BiCoO3 (Pnma) / r2SCAN+U / density ρ: 8.90 g/cm³ / energy relative to competing phases: 101 meV per atom
tetragonal intermetallic CsAuGa2Al4 (#123) / r2SCAN+rVV10 / density ρ: 5.64 g/cm³ / cohesive energy E_c: 3.37 eV/atom / N(E_F): 0.271 per eV per atom
Ba11Te9F4 (R-3m) / r2SCAN+rVV10 / density ρ: 5.08 g/cm³ / cohesive energy E_c: 4.68 eV/atom
monoclinic BiCuW2O8 (bismuth copper tungsten oxide) (#15) / r2SCAN / density ρ: 7.69 g/cm³ / energy relative to competing phases: 56 meV per atom / cohesive energy E_c: 5.59 eV/atom
triclinic CsCu2ScBr6 (cesium copper scandium bromide) (#1) / r2SCAN+rVV10 / density ρ: 4.49 g/cm³ / cohesive energy E_c: 3.55 eV/atom
trigonal MgScW3N6 (magnesium scandium tungsten nitride) (#162) / r2SCAN / density ρ: 9.95 g/cm³ / cohesive energy E_c: 6.38 eV/atom / N(E_F): 0.131 per eV per atom
orthorhombic KMoO2(PO4) (#70) / r2SCAN / density ρ: 3.26 g/cm³ / energy relative to competing phases: -4 meV per atom / cohesive energy E_c: 5.31 eV/atom
tetragonal Ba2CuFeO5 (barium copper iron oxide) (#123) / r2SCAN+U / density ρ: 6.37 g/cm³ / energy relative to competing phases: 17 meV per atom
Na2CdSiO4 (I-4) / PBEsol / density ρ: 3.79 g/cm³
tetragonal CaOsSi3 (calcium osmium silicide) (#107) / r2SCAN / density ρ: 6.01 g/cm³ / cohesive energy E_c: 5.25 eV/atom / N(E_F): 0.341 per eV per atom
cubic Dy3Ni6Si2 (dysprosium nickel silicide) (#229) / r2SCAN / density ρ: 9.04 g/cm³ / energy relative to competing phases: -13 meV per atom / N(E_F): 0.26 per eV per atom
orthorhombic LaLuSe3 (lanthanum lutetium selenide) (#63) / r2SCAN / density ρ: 6.82 g/cm³ / energy relative to competing phases: -6 meV per atom / cohesive energy E_c: 5.40 eV/atom
tetragonal LaPtSi3 (lanthanum platinum silicide) (#107) / r2SCAN / density ρ: 7.55 g/cm³ / energy relative to competing phases: -1 meV per atom / cohesive energy E_c: 5.61 eV/atom / N(E_F): 0.25 per eV per atom
Na2CaSb4O12 (R-3) / r2SCAN / density ρ: 5.08 g/cm³ / energy relative to competing phases: 2 meV per atom / cohesive energy E_c: 4.47 eV/atom
tetragonal KBaMgF5 (potassium barium magnesium fluoride) (#129) / r2SCAN / density ρ: 4.15 g/cm³ / energy relative to competing phases: 29 meV per atom / cohesive energy E_c: 4.90 eV/atom
orthorhombic Ba3In2N2 (barium indium nitride) (#63) / r2SCAN+rVV10 / density ρ: 5.47 g/cm³ / energy relative to competing phases: 61 meV per atom / cohesive energy E_c: 3.70 eV/atom / N(E_F): 0.61 per eV per atom